{"formula": "Zr3ZnN", "sg": "Cmcm", "case": "(110) surface, 6.4 Å film", "xc": "r²SCAN+rVV10", "work function Φ [eV]": 3.35}
{"formula": "Cu₂SiSe₃", "sg": "Cmc2₁, #36", "xc": "HSE06 hybrid DFT", "computed largest energy gap near the Fermi level [eV]": 1.715, "computed HOMO-LUMO gap [eV]": 1.715}
{"formula": "BiSnCu", "sg": "F-43m, #216", "case": "neutral bismuth-on-copper antisite defect, 24-atom supercell", "xc": "HSE06 hybrid DFT", "computed HOMO-LUMO gap [eV]": 0.000}
{"formula": "Pd₂P", "sg": "Fm-3m, #225", "case": "(1 1 1) slab, 13.0 Å thick film", "xc": "BEEF-vdW", "work function Φ [eV]": 4.62}
{"formula": "YCo4Sn6", "sg": "I-42m", "xc": "MACE-MPA-0 (machine-learned potential)", "ΔE_f [eV per atom]": -0.24}
{"formula": "Ga₄Ag₈Sr", "sg": "C2/m, #12", "case": "neutral vacancy on the silver sublattice (14-fold site), 26-atom simulation cell, with respect to the elemental phases", "xc": "MACE-MPA-0 (machine-learned potential)", "E_f [eV]": 0.49}
{"formula": "SnTiTe₄", "sg": "Cmc2₁, #36", "xc": "rev-vdW-DF2", "cell volume per atom [Å^3/atom]": 29.9}
{"formula": "RhRu₅", "case": "(100) slab, t_film ≈ 12 Å, surface ∥ parent {10-11}_hex, Ag replacing the outermost Ru", "xc": "HISS", "work function Φ [eV]": 4.89}